Calculations on Tl₂TeCl₄Br₂ in I4/mmm with r2SCAN yield a ΔEf of -0.91 eV atom⁻¹.
With rMS-RPBEl, we obtain for HfTiGe in P4/nmm (+3% biaxial strain in the (110) plane) a cell volume per atom of 18.5 Å³ per atom.
Calculations on Fe₂Pd₅ in C2/c (-0.8% uniaxial deformation along [010]) with PBEsol yield a cell volume per atom of 13.9 Å³ per atom.
Calculations on AgHgInTe₃ in Cm (ordered Cm structure with 57% unlike-atom pairs) with r2SCAN yield a ΔEf of -0.29 eV atom⁻¹.
Calculations on 2H-tungsten(IV) selenide in P6₃/mmc with LDA yield an effective mass of electrons of 0.43 m_0.
Calculations on ordered SnCd₃Se₃Te₀.₅S₀.₅ in Imm2 with BLYP (remark: doubtful: it includes the strain energy of another functional's geometry) yield a ΔEf of -0.44 eV atom⁻¹.
With PET-MAD-S 1.6 (machine-learned potential), we obtain for ordered Cd₀.₅Zn₀.₅S₀.₅Se₀.₅ in R3m (at the lattice parameters of MgZnSSe) a frequency of the lowest Γ-point optical mode (negative values denote imaginary frequencies) of 43.77 cm^-1.
Calculations on CaZrPb₂O₆ in F-43m with SCAN yield an effective mass of electrons of 0.35 m_0.
Calculations on 2H-YCuO2 in P63/mmc (-4.5% biaxial strain in the (0001) plane) with r2SCAN (remark: doubtful) yield a directional harmonic mean hole mass ⟨1/mh*⟩⁻¹ of 5.200 m_0.
Calculations on C₆H₅AsO₃ in P2₁/m (pressurized to 1 GPa) with r²SCAN+D3(BJ) yield a cell volume per atom of 10.1 Å³ per atom.
Calculations on BaCa2NP in P4/mmm with r2SCAN yield a ΔEf of -1.01 eV atom⁻¹.
Calculations on B2Al3N4P in I-4m2 with TM yield an effective mass of electrons of 0.40 m_0.
Calculations on MnPtCu₂ in P4/mmm (pressurized to 5 GPa) with r2SCAN yield a density of states within about 0.2 eV of the Fermi energy of 0.207 states/eV per atom, a mean Fermi speed of 7.529 10⁵ m/s, a spin polarisation of the electronic states near the Fermi level of -11.47 %, a largest atomic spin magnetic moment of 4.132 μB and an atomic orbital magnetic moment (most magnetic element) of 0.013 μB.
Calculations on Sc₂GeSe₄ in Fd-3m with PBEsol yield a directional harmonic mean hole mass ⟨1/mh*⟩⁻¹ of 0.330 m_0, a shear modulus (VRH average) of 10.00 GPa, an E_Hill of 28.29 GPa, an elastic stiffness c11 of 68.37 GPa and an elastic stiffness c12 of 48.11 GPa.
Calculations on Y5NiSe4 in I4/m (+1.6% biaxial strain in the (001) plane) with r2SCAN yield a cell volume per atom of 24.5 Å³ per atom.
Calculations on Cu3AgNb4O12 in P1 (at 7.5 GPa) with PBEsol yield a cell volume per atom of 10.7 Å³ per atom.
With r²SCAN+rVV10, we obtain for h-boron nitride (-4.5% biaxial (0001) strain at constant perpendicular cell length) a mean nearest-neighbour distance of 1.379 Å, a shortest center-to-vertex distance in the B coordination polyhedron of 1.379 Å and a maximum distance from B to its first-shell neighbors of 1.379 Å.
With revPBE0, we obtain for In₂AlPAs₂ in P3m1 (pressurized to 3 GPa) a calculated Eg^dir of 2.112 eV.
Calculations on C12H10P2Te2 in P1 (at 4 GPa) with SOGGA11-X yield a calculated Eg of 2.57 eV.
Calculations on Cu₂HgGeS₂Te₂ in Fmm2 with PET-OMAD-S (machine-learned potential) yield a frequency of the lowest Γ-point optical mode (negative values denote imaginary frequencies) of 21.03 cm^-1.
Measurements on Kr (solid, Fm-3m) find an exciton binding energy of 1.5 eV (Frenkel exciton, gap minus lowest exciton energy) and a refractive index of 1.367 (at 589 nm, 67 K). Calculations on krypton (Kr) in P6₃/mmc with HSE06+BSE yield a binding energy E_bind of the lowest momentum-direct exciton of 2.011 eV, a spectral position of the lowest-energy bright exciton of 6.637 eV and a n(589 nm) with excitonic effects of 1.452.
Calculations on CuSn in I4/mmm with LDA yield a density of states within about 0.2 eV of the Fermi energy of 0.351 states/eV per atom and a mean Fermi speed of 10.32 10⁵ m/s.
With r2SCAN, we obtain for chalcopyrite magnesium silicon diphosphide an effective mass of electrons of 0.35 m_0.
With B3LYP, we obtain for ordered CdTe₀.₇₅Se₀.₂₅ in P-43m (under biaxial strain of -1.6% in the (001) plane) a calculated Eg^dir of 1.655 eV.